RhFe2Ta in P4/mmm, tetragonal; DFT (r2SCAN); distance between nearest iron atoms 2.65 Å; Ta–Rh nearest-neighbor distance 2.65 Å
Ag3AlS3 in P21/c; DFT (r2SCAN); Al–S nearest-neighbor distance 2.21 Å; Ag–S nearest-neighbor distance 2.50 Å
Au2La6N in P21/c, monoclinic; DFT (r2SCAN); La–N nearest-neighbor distance 2.56 Å; La–Au nearest-neighbor distance 3.07 Å
VScO2Br2 in Pmm2, orthorhombic; r²SCAN+U+rVV10; V–O nearest-neighbor distance 2.01 Å; Sc–O nearest-neighbor distance 2.03 Å; V–Br nearest-neighbor distance 2.53 Å; Sc–Br nearest-neighbor distance 2.65 Å
AuFr in Cmcm, orthorhombic; DFT (r2SCAN); distance between nearest gold atoms 2.92 Å; Fr–Au nearest-neighbor distance 3.65 Å
ScZr2Pt in Immm; DFT (r2SCAN); Zr–Pt nearest-neighbor distance 2.86 Å; Sc–Pt nearest-neighbor distance 2.93 Å
Ga3RuY2 in R-3m, rhombohedral; DFT (r2SCAN); Ru–Ga nearest-neighbor distance 2.68 Å; Y–Ga nearest-neighbor distance 3.13 Å
cobalt(III) phosphate (CoPO4) in P21/c, monoclinic; r²SCAN+U; P–O nearest-neighbor distance 1.53 Å; Co–O nearest-neighbor distance 1.81 Å
NpPbNa2F8 in Pmmm, orthorhombic; DFT (r2SCAN); Np–F nearest-neighbor distance 2.21 Å; Na–F nearest-neighbor distance 2.31 Å; Pb–F nearest-neighbor distance 2.45 Å
PtSn4 in P4/nbm; DFT (r2SCAN); Pt–Sn nearest-neighbor distance 2.81 Å
CaAgSe2O8 in C2/m, monoclinic; DFT (r2SCAN); Se–O nearest-neighbor distance 1.63 Å; Ag–O nearest-neighbor distance 2.10 Å; Ca–O nearest-neighbor distance 2.30 Å
BiAgTi4 in Cmmm, orthorhombic; DFT (r2SCAN); distance between nearest titanium atoms 2.77 Å; Ti–Ag nearest-neighbor distance 2.90 Å; Ti–Bi nearest-neighbor distance 2.90 Å
CuPd4Ni3 in C2/m, monoclinic; DFT (r2SCAN); Ni–Pd nearest-neighbor distance 2.59 Å; Pd–Cu nearest-neighbor distance 2.61 Å
Y3Ca5S8 in R-3m, rhombohedral; DFT (r2SCAN); Y–S nearest-neighbor distance 2.78 Å; Ca–S nearest-neighbor distance 2.81 Å
YHoO2Te in P21/m, monoclinic; DFT (r2SCAN); Ho–O nearest-neighbor distance 2.20 Å; Y–O nearest-neighbor distance 2.24 Å; Y–Te nearest-neighbor distance 3.15 Å
NiBSe3 in C2/m; r²SCAN+rVV10; distance between nearest boron atoms 1.69 Å; B–Se nearest-neighbor distance 2.06 Å; Ni–Se nearest-neighbor distance 2.39 Å
La2CN3I in Cmmm, orthorhombic; DFT (r2SCAN); C–N nearest-neighbor distance 1.23 Å; La–N nearest-neighbor distance 2.36 Å; La–I nearest-neighbor distance 3.32 Å
Ga6Mg in P4/nbm, tetragonal; DFT (r2SCAN); distance between nearest gallium atoms 2.45 Å; Mg–Ga nearest-neighbor distance 2.92 Å
AuCuSr2As2 in P-6m2, hexagonal; DFT (r2SCAN); Au–As nearest-neighbor distance 2.53 Å; Cu–As nearest-neighbor distance 2.53 Å; Sr–Cu nearest-neighbor distance 3.30 Å
LaCaPS in R3m, rhombohedral; r²SCAN+rVV10; La–P nearest-neighbor distance 2.90 Å; Ca–P nearest-neighbor distance 2.94 Å; Ca–S nearest-neighbor distance 2.95 Å
BaNi2Ge in R-3m; DFT (r2SCAN); Ni–Ge nearest-neighbor distance 2.41 Å; Ba–Ni nearest-neighbor distance 3.10 Å
CoSnP2O8 in P21/m, monoclinic; r²SCAN+U; P–O nearest-neighbor distance 1.49 Å; Co–O nearest-neighbor distance 1.99 Å; Sn–O nearest-neighbor distance 2.00 Å
GaCd3BiO6 in R3m, rhombohedral; DFT (r2SCAN); Ga–O nearest-neighbor distance 1.88 Å; Cd–O nearest-neighbor distance 2.18 Å; Bi–O nearest-neighbor distance 2.39 Å
CdNa2Se2 in P3m1, trigonal; r²SCAN+rVV10; Cd–Se nearest-neighbor distance 2.66 Å; Na–Se nearest-neighbor distance 2.70 Å